DFT results

Calculations on Zn2ScSbO6 [R3] with DFT-r2SCAN yield an a-axis lattice thermal conductivity at 300 K (r2SCAN, phonon BTE) of 4.72 W/(m·K), a lattice contribution to the thermal conductivity along b at 300 K (Boltzmann transport, r2SCAN meta-GGA) of 4.72 W/(m·K), a c-axis lattice thermal conductivity at 300 K from the Boltzmann transport equation with r2SCAN of 4.57 W/(m·K), a phonon MFP at 50% of cumulative κL at 300 K from the Boltzmann transport equation with r2SCAN of 42.6 nm, a κL (avg., isotopically pure, 300 K, r2SCAN-BTE) of 4.70 W/(m·K) and a fractional four-phonon contribution to the inverse lifetime of heat-carrying phonons at 300 K from Boltzmann transport theory at the r2SCAN level of 16.1 %. With DFT-r2SCAN, we obtain for Gd2S3-type scandium(III) oxide an a-axis lattice thermal conductivity at 300 K (r2SCAN, phonon BTE) of 3.67 W/(m·K), a lattice contribution to the thermal conductivity along b at 300 K (Boltzmann transport, r2SCAN meta-GGA) of 6.40 W/(m·K), a c-axis lattice thermal conductivity at 300 K from the Boltzmann transport equation with r2SCAN of 2.36 W/(m·K), a phonon MFP at 50% of cumulative κL at 300 K from the Boltzmann transport equation with r2SCAN of 3.3 nm, a κL (avg., isotopically pure, 300 K, r2SCAN-BTE) of 4.15 W/(m·K) and a fractional four-phonon contribution to the inverse lifetime of heat-carrying phonons at 300 K from Boltzmann transport theory at the r2SCAN level of 16.0 %. Experimentally, Sc2O3 (Ia-3) has a thermal conductivity of 18 W/(m K) (single crystal, undoped).